{"compound": "Li interstitial at the interface between GaAs and the Ge(001) substrate", "system": "1.55×10¹⁴ per cm²", "method": "HSE06 hybrid DFT", "dopant segregation energy (interface minus Ge bulk) [eV]": -0.11, "ΔE_seg (GaAs bulk → interface) [eV]": -0.27, "transfer energy from bulk Ge to bulk GaAs [eV]": 0.16}
{"compound": "Pt substituting for Ni at the NiSi(100)/Si(111) interface", "system": "1.3×10¹⁴ per cm²", "method": "r2SCAN meta-GGA", "remark": "the contact is strongly strained; an idealized interface; this method failed its lab check", "ΔE_seg (NiSi bulk → interface) [eV]": -0.67}
{"compound": "interstitial F at the Al₀.₂₅Ga₀.₇₅N/GaN(0001) interface", "system": "0.95×10¹⁴ per cm²", "method": "r2SCAN meta-GGA", "ΔE_seg (GaN bulk → interface) [eV]": -0.15, "ΔE_seg (Al₀.₂₅Ga₀.₇₅N bulk → interface) [eV]": -0.09}
{"compound": "W in place of Ti at the interface of Ti5Si3(0001) on Si(111)", "system": "1.95×10¹⁴ per cm²", "method": "HSE06 hybrid DFT", "remark": "the contact is strongly strained; an idealized interface; the same calculation in r2SCAN failed its lab check", "ΔE_seg (Ti₅Si₃ bulk → interface) [eV]": 0.13}
{"compound": "Al- or Ga-site Si at the Al₀.₂₅Ga₀.₇₅As-on-GaAs(001) interface", "system": "0.78×10¹⁴ per cm²", "method": "r2SCAN meta-GGA", "ΔE_seg (GaAs bulk → interface) [eV]": 0.02, "ΔE_seg (Al₀.₂₅Ga₀.₇₅As bulk → interface) [eV]": -0.01}
{"compound": "Cl in an interstitial site at the interface between NiGe(101) and the Ge(111) substrate", "system": "0.9×10¹⁴ per cm²", "method": "r2SCAN meta-GGA", "remark": "another sort of site lies lower; an idealized interface; this method failed its lab check", "dopant segregation energy (interface minus Ge bulk) [eV]": -2.90, "ΔE_seg (NiGe bulk → interface) [eV]": -4.06}
{"compound": "interstitial H at the Pt(110)/β-Ga₂O₃(100) interface", "system": "1.89×10¹⁴ per cm²", "method": "r2SCAN meta-GGA", "remark": "the contact is strongly strained; a lone dopant may differ; an idealized interface; this method failed its lab check on Si and Ge", "ΔE_seg (bulk β-Ga₂O₃ → interface) [eV]": -1.40, "dopant segregation energy (interface minus Pt bulk) [eV]": -0.96, "partition energy (inside Pt less inside β-Ga2O3) [eV]": -0.44}
{"compound": "NiGe(101)/Ge(111) interface with Te substituted for Ge", "system": "1.79×10¹⁴ per cm²", "method": "HSE06 hybrid DFT", "remark": "the reference site may not be converged; an idealized interface; the same calculation in r2SCAN failed its lab check", "dopant segregation energy (interface minus Ge bulk) [eV]": -2.69, "ΔE_seg (NiGe bulk → interface) [eV]": -1.23, "transfer energy from bulk Ge to bulk NiGe [eV]": -1.46}
{"compound": "TaSi₂(10-10)/Si(001) interface with P substituted for Si", "system": "1.12×10¹⁴ per cm²", "method": "HSE06 hybrid DFT", "remark": "the contact is strongly strained; the reference site may not be converged; an idealized interface; the same calculation in r2SCAN failed its lab check", "dopant segregation energy (interface minus Si bulk) [eV]": -1.06, "ΔE_seg (TaSi₂ bulk → interface) [eV]": -0.53, "transfer energy from bulk Si to bulk TaSi₂ [eV]": -0.53}
{"compound": "Er₃Si₅(0001)/Si(111) interface with As substituted for Si", "system": "0.65×10¹⁴ per cm²", "method": "r2SCAN meta-GGA", "remark": "an idealized interface; this method failed its lab check", "dopant segregation energy (interface minus Si bulk) [eV]": -0.76, "ΔE_seg (Er₃Si₅ bulk → interface) [eV]": 0.33, "electron barrier change due to interface doping, Φ_Bn(doped) − Φ_Bn(clean) [eV]": 0.01}
{"compound": "O_C at the Mo(110)/4H-SiC(0001) interface", "system": "1.22×10¹⁴ per cm²", "method": "r2SCAN meta-GGA", "remark": "the reference site may not be converged; an idealized interface; this method failed its lab check on Si and Ge", "segregation energy referenced to the 4H-SiC interior (negative favours the interface) [eV]": -3.65}
{"compound": "NiAl(001)/GaAs(001) heterojunction with O replacing As at the interface", "system": "0.78×10¹⁴ per cm²", "method": "r2SCAN meta-GGA", "remark": "an idealized interface; this method failed its lab check on Si and Ge", "ΔE_seg (GaAs bulk → interface) [eV]": -2.10, "electron barrier change due to interface doping, Φ_Bn(doped) − Φ_Bn(clean) [eV]": 0.01}
{"compound": "Te in place of As at the interface of Pt(001) on GaAs(001)", "system": "0.78×10¹⁴ per cm²", "method": "r2SCAN meta-GGA", "remark": "the reference site may not be converged; an idealized interface; this method failed its lab check on Si and Ge", "ΔE_seg (GaAs bulk → interface) [eV]": -0.84}
{"compound": "Se substituting for Ge at the NiGe(001)/Ge(001) interface", "system": "1.03×10¹⁴ per cm²", "method": "HSE06 hybrid DFT", "remark": "a nearly equal site gives another shift; the contact is strongly strained; the reference site may not be converged; an idealized interface; the same calculation in r2SCAN failed its lab check", "dopant segregation energy (interface minus Ge bulk) [eV]": -2.20, "ΔE_seg (NiGe bulk → interface) [eV]": -1.19, "transfer energy from bulk Ge to bulk NiGe [eV]": -1.01}
{"compound": "interstitial Cu at the Al₀.₂₅Ga₀.₇₅As/GaAs(001) interface", "system": "1.56×10¹⁴ per cm²", "method": "r2SCAN meta-GGA", "ΔE_seg (GaAs bulk → interface) [eV]": -0.11, "ΔE_seg (Al₀.₂₅Ga₀.₇₅As bulk → interface) [eV]": 0.00, "impurity energy difference (Al₀.₂₅Ga₀.₇₅As bulk minus GaAs bulk) [eV]": -0.11}
{"compound": "Sb_Ge or Sb_Si at the Si₀.₅Ge₀.₅/Ge(001) heterointerface", "system": "1.55×10¹⁴ per cm²", "method": "r2SCAN meta-GGA", "remark": "the alloy is an ordered stand-in", "dopant segregation energy (interface minus Ge bulk) [eV]": -0.13, "ΔE_seg (Si₀.₅Ge₀.₅ bulk → interface) [eV]": 0.07, "transfer energy from bulk Ge to bulk Si₀.₅Ge₀.₅ [eV]": -0.20}
{"compound": "H as an interstitial at the interface of Si0.5Ge0.5 on Ge(001)", "system": "1.55×10¹⁴ per cm²", "method": "HSE06 hybrid DFT", "remark": "the alloy is an ordered stand-in", "dopant segregation energy (interface minus Ge bulk) [eV]": -0.14, "ΔE_seg (Si₀.₅Ge₀.₅ bulk → interface) [eV]": 0.03, "transfer energy from bulk Ge to bulk Si₀.₅Ge₀.₅ [eV]": -0.18}
{"compound": "Sb segregated at the SiO₂/Si(001) interface on the Si site, abrupt interface model", "system": "1.69×10¹⁴ per cm²", "method": "HSE06 hybrid DFT", "remark": "a nearly equal site gives another shift; an idealized interface; this method failed its lab check", "dopant segregation energy (interface minus Si bulk) [eV]": 0.17}
{"compound": "HfSi₂(010)/Si(001) interface with P substituted for Si", "system": "1.69×10¹⁴ per cm²", "method": "r2SCAN meta-GGA", "remark": "the contact is strongly strained; an idealized interface; this method failed its lab check", "dopant segregation energy (interface minus Si bulk) [eV]": -0.71, "ΔE_seg (HfSi₂ bulk → interface) [eV]": -0.13, "transfer energy from bulk Si to bulk HfSi₂ [eV]": -0.58}
{"compound": "B_(Ge,Si) at the CoSi₂(001)/Si₀.₅Ge₀.₅(001) interface", "system": "0.81×10¹⁴ per cm²", "method": "r2SCAN meta-GGA", "remark": "another sort of site lies lower; the contact is strongly strained; an idealized interface; this method failed its lab check", "ΔE_seg (Si₀.₅Ge₀.₅ bulk → interface) [eV]": -0.75, "ΔE_seg (CoSi₂ bulk → interface) [eV]": -1.95}
{"compound": "interfacial La occupying the Ti site in the C54-TiSi₂(010)/Si(001) contact", "system": "1.35×10¹⁴ per cm²", "method": "HSE06 hybrid DFT", "remark": "the contact is strongly strained; a lone dopant may differ; an idealized interface; the same calculation in r2SCAN failed its lab check", "dopant energy at the interface minus that in bulk C54-TiSi₂ [eV]": -3.59}
{"compound": "interfacial As-site P in the In₀.₂₅Ga₀.₇₅As/GaAs(001) heterostructure", "system": "0.78×10¹⁴ per cm²", "method": "r2SCAN meta-GGA", "ΔE_seg (GaAs bulk → interface) [eV]": -0.01, "ΔE_seg (In₀.₂₅Ga₀.₇₅As bulk → interface) [eV]": 0.00, "shift in band alignment of In₀.₂₅Ga₀.₇₅As with respect to GaAs [eV]": 0.00}
{"compound": "nitrogen impurity on the arsenic site at the Al(001)/GaAs(001) interface, arsenic-terminated", "system": "1.56×10¹⁴ per cm²", "method": "r2SCAN meta-GGA", "remark": "an idealized interface; this method failed its lab check on Si and Ge", "ΔE_seg (GaAs bulk → interface) [eV]": -0.76, "electron barrier change due to interface doping, Φ_Bn(doped) − Φ_Bn(clean) [eV]": -0.13}
{"compound": "Mo substituting for Co at the sevenfold-coordinated CoSi₂(001)/Si(001) interface", "system": "1.69×10¹⁴ per cm²", "method": "HSE06 hybrid DFT", "remark": "another sort of site lies lower; the contact is strongly strained; a lone dopant may differ; an idealized interface; the same calculation in r2SCAN failed its lab check", "ΔE_seg (CoSi₂ bulk → interface) [eV]": -0.68}